First-principles data

SnY$_{6}$S$_{5}$ (space group C2/m)
functional: r2SCAN
minimum yttrium–sulfur bond distance d$_{min}$: 2.73 Å
minimum yttrium–tin bond distance d$_{min}$: 2.93 Å

Al$_{4}$NiThSi$_{2}$ (space group P4/mmm)
functional: r2SCAN
average Bader volume per Th atom: 22.8 Å³
average Bader volume per Ni atom: 30.0 Å³
average Bader volume per Al atom: 8.1 Å³
average Bader volume per Si atom: 26.1 Å³

VFe6Co (space group P4/mmm)
functional: r2SCAN
intensity reflection coefficient at 450 nm: 59 %
intensity reflection coefficient at 550 nm: 58 %
intensity reflection coefficient at 633 nm: 59 %
intensity reflection coefficient at 650 nm: 58 %

Nb$_{2}$CeRb$_{3}$O$_{8}$ (space group P$\bar{3}$m1)
functional: r2SCAN+U
V$_{zz}$ at the Nb nucleus: -4.23 ×10²¹ V/m²
asymmetry parameter of the electric field gradient at Nb: 0.00
Nb quadrupolar coupling constant C$_{Q}$ (absolute value): 32.7 MHz
highest Nb NQR frequency: 5.45 MHz

CaP$_{6}$N$_{12}$H$_{4}$ (space group Cmce)
functional: r2SCAN shifted to the HSE06 gap
refractive index n along [100] at λ = 589 nm: 1.92
index of refraction for b-polarized light (589 nm): 1.94
n (E ∥ c, λ = 589 nm): 1.91

Mg3Pd2Au (space group P4/mmm)
functional: r2SCAN
CIELAB lightness L*: 86
CIELAB red-green coordinate a*: 5
b* (CIELAB color): 1
C*$_{ab}$: 5

Sn$_{4}$Ag$_{3}$Ca$_{2}$ (space group Fmmm)
functional: r2SCAN
interband imaginary permittivity ε″ at 3 eV: 9.0
interband imaginary permittivity ε″ at 5 eV: 5.2

HfZr2Pt (space group P4/mmm)
functional: r2SCAN
heat of formation: -0.56 eV per atom

RhSr$_{2}$Ge$_{2}$ (space group C2/m)
functional: r2SCAN
interband imaginary permittivity ε″ at 0.5 eV: 20
interband imaginary permittivity ε″ at 0.75 eV: 17
interband imaginary permittivity ε″ at 1 eV: 20
interband imaginary permittivity ε″ at 1.25 eV: 18
interband imaginary permittivity ε″ at 1.5 eV: 16
interband imaginary permittivity ε″ at 2 eV: 14

Sn$_{4}$ZnMg$_{3}$Sr$_{2}$ (space group P$\bar{4}$m2)
functional: r2SCAN
CIELAB lightness L*: 77
CIELAB red-green coordinate a*: -3
b* (CIELAB color): -7
C*$_{ab}$: 7

Rh$_{3}$NiY$_{2}$Ge$_{4}$ (space group P$\bar{4}$m2)
functional: r2SCAN
4d orbital population per Y atom (occupied states): 2.0
normalized first moment of the occupied Y 4d projected density of states about E$_{F}$: -2.59 eV
3d orbital population per Ni atom (occupied states): 8.8
normalized first moment of the occupied Ni 3d projected density of states about E$_{F}$: -2.09 eV
4d orbital population per Rh atom (occupied states): 8.4
normalized first moment of the occupied Rh 4d projected density of states about E$_{F}$: -2.96 eV

Sr$_{2}$BaTeO$_{6}$ (space group P2$_{1}$/c)
functional: HSE06
theoretical minimum direct energy gap: 5.24 eV
theoretical E$_{g}$ (with SOC): 4.94 eV
theoretical lowest direct bandgap including spin-orbit interaction: 5.24 eV
experiment: Sr2BaTeO6 (phase not stated): optical gap 5.16 eV (powder, doped with Dy3+, x = 0.02, diffuse reflectance Tauc plot)